[r²SCAN+rVV10] non-polar orthorhombic (Pbcn) HfO2 with Ti on 6.25% of the cation sites, clamped to the polar phase's (001) plane at -2% biaxial strain, in its own lowest orientation, one quasi-random Hf30Ti2O64 cell: CN_eff(Ti) = 5.6, average first-shell bond length of Ti = 1.963 Å, CN_eff(Hf) = 5.8, average first-shell bond length of Hf = 2.075 Å, CN_eff(O) = 2.9, average first-shell bond length of O = 2.066 Å
[r²SCAN+rVV10] Hf₀.₅Zr₀.₅O₂ in the orthorhombic Pbcn structure with 6.25% Ti substitution on the cation sublattice, film constrained in plane to the (001) net of the polar phase, biaxially strained by -2%, own lowest-energy orientation, alloy modeled by one Hf₁₅Zr₁₅Ti₂O₆₄ SQS: CN_eff(Ti) = 5.6, average first-shell bond length of Ti = 1.961 Å, CN_eff(Hf) = 5.8, average first-shell bond length of Hf = 2.074 Å, CN_eff(Zr) = 5.8, average first-shell bond length of Zr = 2.090 Å